Computed values

Co2NiPd (space group P4/nmm) | EAM (force field) | elastic constant C44 100.6 GPa | Poisson's ratio (Voigt–Reuss–Hill average) 0.351 | longitudinal wave velocity of the polycrystalline aggregate 5.115 km s⁻¹ | polycrystalline shear wave velocity 2.450 km s⁻¹ | Debye temperature from elastic wave velocities 357.5 K
MnNiSe₂O₈ (space group P3̄m1, No. 164) | DFT (r2SCAN) (remark: not the ground state) | total magnetic moment per atom 0.58 μ_B/atom
orthorhombic bismuth nickelate | PBEsol+DMFT (remark: doubtful: the result may owe much to the strain of another method's geometry) | largest persistent d-electron local moment in the paramagnet 0.649 μB | largest instantaneous d-shell magnetic moment 1.389 μB | mass enhancement factor 2.602
Ni₃Fe (space group I4/mmm, No. 139), lattice parameters set to Ni₃Al values | PBEsol+DMFT | calculated band gap Eg 0.00 eV
AlBP₂ (space group R3m, No. 160) | DFT-PBEsol | Debye temperature from elastic wave velocities 662.1 K
Sc₂SbSe (space group Pmmn, No. 59) | PET-OMAD-S (machine-learned potential) | formation energy from the elements -1.33 eV atom⁻¹
CdHgZn3Se5 (space group Imm2), +1% biaxial strain in the (001) plane | DFT (r2SCAN) | d_max from Cd to its first coordination shell 2.643 Å | relative change in the (001) interplanar spacing -1.302 %
Ga₂AsSb (space group Fdd2, No. 43), I4̄2d ordered phase | ωB97X | calculated band gap Eg 5.04 eV; vs experiment: GaAs0.5Sb0.5 (alloy, F-43m): band gap = 0.81 eV
In₂CAt₂ (space group P3̄m1, No. 164) | rev-vdW-DF2 | calculated band gap Eg 0.00 eV
lithium barium orthosilicate (space group I4̄2m, No. 121), lattice parameters set to Li₂BaGeO₄ values | DFT-PBEsol | calculated band gap Eg 4.44 eV
Cd₂HgZn₂Te₅ (space group R3m, No. 160) | DFT (r2SCAN) | effective mass of electrons 0.07 m_e
La3Pd4Zn4 (space group Immm) | DFT-PBEsol | formation energy from the elements -0.67 eV atom⁻¹
Ca₂WInO₆ (space group Fm3̄m, No. 225), under 4 GPa | DFT-PBEsol (remark: doubtful: the average over energy may be far from the value at the Fermi level itself, and can even change the other way) | density of states within about 0.2 eV of the Fermi energy 0.698 states/eV per atom
Ga₂AlNSb₂ (space group P3m1, No. 156) | SevenNet-0 (machine-learned potential) | min. optical phonon freq. at Γ (imag. as negative) -26.16 cm⁻¹
face-centered cubic argon, biaxially strained by -0.8% in the (111) plane | DFT (LDA) (remark: doubtful) | hole eff. mass (directional harmonic avg.) 1.829 m_e
BeCu₂GeS₄ (space group C2, No. 5) | DFT (r2SCAN) | strong optical absorption onset E_onset at 10 μm⁻¹ 2.000 eV | R at 589 nm 33.49 % | refractive index at 589 nm 3.547 | optical constant k at λ = 589 nm 0.811 | refractive index at 193 nm 2.325 | optical constant k at λ = 193 nm 1.238
UPtGa5 (space group P4/mmm) | DFT (LDA) | density of states within about 0.2 eV of the Fermi energy 0.899 states/eV per atom | spin polarization near the Fermi level 44.60 %
SrCaIn2Al2Te8 (space group P422) | r2SCAN0 | calculated band gap Eg 2.20 eV
Cu₂SiSe₃ (space group Cc, No. 9), under biaxial strain of -2.4% in the (010) plane, other dimensions fixed | hybrid DFT (HSE06) | effective mass of electrons 0.17 m_e
Mg₂Mn₂S₃Te (space group Cm, No. 8), moments aligned in the same direction | LDA+U | total magnetic moment per atom 1.25 μ_B/atom
C₆H₆Br₂N₂O (space group P1̄, No. 2) | DFT (LDA) (remark: doubtful: it includes the strain energy of another functional's geometry) | formation energy from the elements -0.32 eV atom⁻¹
PbRhF6 (space group R-3m) | SevenNet-0 (machine-learned potential) | volume per atom 13.9 Å³ per atom
Ni3Cu2Zn3 (space group Immm), +3% biaxial strain in the (001) plane | DFT (LDA) | density of states within about 0.2 eV of the Fermi energy 0.403 states/eV per atom
CsRb3Mn2Sb4 (space group Amm2) | DFT-PBEsol | spin polarization near the Fermi level -27.77 % | highest spin magnetic moment among all atomic sites 3.330 μB
GdMnRuSi₂ (space group I4̄m2, No. 119) | PET-OMat-S (machine-learned potential) | formation energy from the elements -0.75 eV atom⁻¹
UCr₂ (space group Imma, No. 74) | DFT (LDA) | volume per atom 14.0 Å³ per atom
LiYNiSn (space group F4̄3m, No. 216) | WC | volume per atom 17.0 Å³ per atom
KTaO₂ (space group P6₃/mmc, No. 194) | DFT (r2SCAN) | volume per atom 12.6 Å³ per atom
ScVIr6 (space group P4/mmm), +2.25% shear strain between [100] and [001] | hybrid DFT (HSE06) | calculated band gap Eg 0.00 eV
TiRh₄Zn₂Ge (space group P4/mmm, No. 123), biaxially strained by -2% in the (001) plane | DFT (r2SCAN) | volume per atom 13.5 Å³ per atom
In₄GaP₃As₂ (space group Imm2, No. 44), biaxially strained by -1% in the (001) plane | DFT-PBEsol | strain energy 1.480 meV/atom | mean biaxial stress (tension positive) -0.926 GPa
Ti₈MoWIr₆ (space group I4/mmm, No. 139) | DFT (r2SCAN) | ρ_calc 12.45 g cm⁻³ | mean nearest-neighbour distance 2.673 Å | a-axis length 4.441 Å | c-axis length 24.55 Å | average nearest-neighbor distance at the 14-coordinate Ir site 2.877 Å